DFT results

With r2SCAN, we obtain for ordered Zr0.25Ti0.75C (#65) a total EPC strength λ of 0.220 and an electron mean free path at room temperature of 18.87 nm.

Calculations on χ-WCo3 ((10-10) in-plane biaxial strain of -3%) with optB88-vdW yield a density of states within about 0.2 eV of the Fermi energy of 0.780 states/eV per atom, a spin polarization near E_F of -7.28 % and a highest spin magnetic moment among all atomic sites of 0.295 Bohr magnetons.